First-principles data

GGA-PBEsol predicts that monoclinic PdAuSn6Bi2 in P2, monoclinic (+2.4% biaxial strain in the (100) plane, other dimensions held) has an E_strain of 11.39 meV per atom and an average in-plane normal stress (+ tensile, − compressive) of 2.880 GPa. GGA-PBE gives orthorhombic titanium orthosilicate in Cmmm, orthorhombic (-0.8% biaxial strain in the (001) plane) an E_strain of 1.764 meV per atom and an average in-plane normal stress (+ tensile, − compressive) of -3.415 GPa. PET-OMAD-S (machine-learned potential) predicts that trigonal ZrNb2V3N6 in P3m1, trigonal (+1% uniaxial strain along [0001]) has an E_strain of 1.454 meV per atom and a uniaxial tensile stress (negative in compression) of 4.891 GPa. SevenNet-l3i5+D3(BJ) (machine-learned potential) gives monoclinic Ge2SiN4 in Pm, monoclinic (+3% biaxial strain in the (001) plane) an E_strain of 21.34 meV per atom and an average in-plane normal stress (+ tensile, − compressive) of 9.460 GPa. PBE+D3(BJ) predicts that In3GaTeSe3 in P3m1 (-1.2% biaxial strain in the (0001) plane) has an E_strain of 2.348 meV per atom and an average in-plane normal stress (+ tensile, − compressive) of -0.959 GPa. LDA gives monoclinic ordered Ga0.5Al0.5Sb in Cm, monoclinic (-0.8% uniaxial strain along [001]) an E_strain of 0.405 meV per atom and a uniaxial tensile stress (negative in compression) of -0.547 GPa. MACE-MPA-0 (machine-learned potential) gives tetragonal FePtNi6 in P4/mmm, tetragonal (+3% uniaxial strain along [110], other dimensions held) an E_strain of 10.85 meV per atom and a uniaxial tensile stress (negative in compression) of 9.395 GPa. GGA-PBEsol gives orthorhombic ordered W0.5Mo0.5O3 in Pmm2, orthorhombic (-2% biaxial strain in the (010) plane) (remark: doubtful) an E_strain of 15.22 meV per atom. PBE+D3(BJ) gives tetragonal CaMgNH in I41md, tetragonal (+1.5% biaxial strain in the (100) plane) an E_strain of 2.668 meV per atom and an average in-plane normal stress (+ tensile, − compressive) of 2.229 GPa. GGA-PBEsol predicts that orthorhombic In3GaPAs3 in Pmm2, orthorhombic (-1.5% uniaxial strain along [100]) has an E_strain of 1.510 meV per atom and a uniaxial tensile stress (negative in compression) of -1.248 GPa. GFN1-xTB (tight binding) gives monoclinic Ga2Al2SbAs3 in Cm, monoclinic (+2.25% biaxial strain in the (010) plane, other dimensions held) an E_strain of 10.14 meV per atom and an average in-plane normal stress (+ tensile, − compressive) of 2.873 GPa. PET-OMAD-S (machine-learned potential) predicts that Ruddlesden–Popper Sr3V2O7 in I4/mmm (+2% uniaxial strain along [001]) has an E_strain of 2.805 meV per atom and a uniaxial tensile stress (negative in compression) of 3.674 GPa. CHGNet 0.3.0 (machine-learned potential) gives trigonal AgCuAl in P3m1, trigonal (+4.5% shear strain between [1-100] and [11-20]) an E_strain of 2.428 meV per atom and a shear stress component of 1.176 GPa. GGA-PBE predicts that rhombohedral Ag2Cu2Al in R3m, rhombohedral (+3.6% uniaxial strain along [0001], other dimensions held) has an E_strain of 9.101 meV per atom and a uniaxial tensile stress (negative in compression) of 5.207 GPa. PET-MAD-S 1.6 (machine-learned potential) predicts that orthorhombic RbNb2O5 in Cmmm, orthorhombic (-0.75% biaxial strain in the (001) plane) has an E_strain of 1.771 meV per atom and an average in-plane normal stress (+ tensile, − compressive) of -2.990 GPa. PET-MAD-S 1.6+D3(BJ) (machine-learned potential) gives trigonal HfZr2S3Se3 in P3m1, trigonal (-3% uniaxial strain along [11-20]) an E_strain of 8.481 meV per atom and a uniaxial tensile stress (negative in compression) of -3.808 GPa. GFN1-xTB (tight binding) predicts that 4H-carborundum in P63mc, hexagonal (+0.75% biaxial strain in the (0001) plane) has an E_strain of 1.916 meV per atom and an average in-plane normal stress (+ tensile, − compressive) of 3.583 GPa. GFN1-xTB (tight binding) gives trigonal Sn4Ge7Si in P3m1, trigonal (+0.8% biaxial strain in the (0001) plane) an E_strain of 1.084 meV per atom and an average in-plane normal stress (+ tensile, − compressive) of 0.803 GPa. GGA-PBE gives orthorhombic Zr3Ge3N8 in Imm2, orthorhombic (+2% uniaxial strain along [001]) an E_strain of 2.289 meV per atom and a uniaxial tensile stress (negative in compression) of 3.086 GPa. SevenNet-0+D3(BJ) (machine-learned potential) predicts that monoclinic Sn2PtS5Se in Cm, monoclinic (+3% biaxial strain in the (100) plane, other dimensions held) has an E_strain of 9.028 meV per atom and an average in-plane normal stress (+ tensile, − compressive) of 2.045 GPa. r2SCAN+rVV10 predicts that tetragonal Pb3S2Te in I4/mmm, tetragonal (-1% uniaxial strain along [001]) has an E_strain of 1.244 meV per atom and a uniaxial tensile stress (negative in compression) of -1.403 GPa. PBE+D3(BJ) predicts that Ga2TeSe in P-3m1 (+3.6% biaxial strain in the (0001) plane, other dimensions held) has an E_strain of 19.17 meV per atom and an average in-plane normal stress (+ tensile, − compressive) of 3.010 GPa. GGA-PBE gives rhombohedral BaHgO2 in R-3m, rhombohedral (+0.8% uniaxial strain along [1-100]) an E_strain of 0.153 meV per atom and a uniaxial tensile stress (negative in compression) of 0.334 GPa. GGA-PBE gives orthorhombic ZnBi2O6 in Pmn21, orthorhombic (+1.2% uniaxial strain along [010]) an E_strain of 0.322 meV per atom and a uniaxial tensile stress (negative in compression) of 0.889 GPa. AM05 gives PbSnSeTe in P4/mmm (+3% uniaxial strain along [100]) an E_strain of 4.341 meV per atom and a uniaxial tensile stress (negative in compression) of 1.562 GPa. GGA-PBEsol gives zinc-blende indium monoarsenide (-2% biaxial strain in the (001) plane) an E_strain of 5.311 meV per atom and an average in-plane normal stress (+ tensile, − compressive) of -1.558 GPa. PET-OMat-S (machine-learned potential) predicts that rhombohedral Co3Pd in R-3m, rhombohedral (-2% biaxial strain in the (0001) plane) has an E_strain of 13.49 meV per atom and an average in-plane normal stress (+ tensile, − compressive) of -9.220 GPa. MACE-MPA-0 (machine-learned potential) predicts that Ni2CuAl3 in Pm (+0.75% biaxial strain in the (100) plane) has an E_strain of 0.836 meV per atom and an average in-plane normal stress (+ tensile, − compressive) of 1.378 GPa. GGA-PBEsol predicts that galena (lead monosulfide) in Fm-3m, cubic (-1.2% uniaxial strain along [001]) has an E_strain of 1.773 meV per atom and a uniaxial tensile stress (negative in compression) of -1.885 GPa. r²SCAN gives rhombohedral Zn2SnGeO6 in R3, rhombohedral (-0.75% biaxial strain in the (0001) plane) (remark: doubtful: it includes the strain energy of another functional's geometry) an E_strain of -4.167 meV per atom. LDA gives rhombohedral Cd5S2SeTe2 in R3m, rhombohedral (-2.25% uniaxial strain along [0001]) an E_strain of 2.698 meV per atom and a uniaxial tensile stress (negative in compression) of -1.338 GPa. CHGNet 0.3.0 (machine-learned potential) gives orthorhombic FeCoPdNi in Pmmm, orthorhombic (+3% biaxial strain in the (100) plane, other dimensions held) an E_strain of 17.52 meV per atom and an average in-plane normal stress (+ tensile, − compressive) of 7.548 GPa.